Simulation summary

compound  system  theory  remark  result
the aqueous equilibrium [La(C3H2O4)(H2O)8]⁺ + C3H2O4²⁻ ⇌ [La(C3H2O4)2(H2O)7]⁻ + H2O  ligand, in any protonation state: malonate  r2SCAN-D4/SMD//B3LYP-D4 with no outer waters  the same calculation in ωB97M-V/SMD missed its lab check; the method's mean absolute error on like measurements is 10.1 log units  common logarithm of the equilibrium binding constant at 25 °C 9.1
reaction [Ga(H2O)6]³⁺ + C6H6NO6³⁻ = [Ga(C6H6NO6)(H2O)2] + 4 H2O in water  ligand, in any protonation state: nitrilotriacetate  ωB97M-V/SMD//B3LYP-D4 with no outer waters  this method missed its lab check; the method's mean absolute error on like measurements is 9.3 log units  common logarithm of the equilibrium binding constant at 25 °C 49.1; standard Gibbs free energy of reaction at 25 °C -280.4 kJ mol⁻¹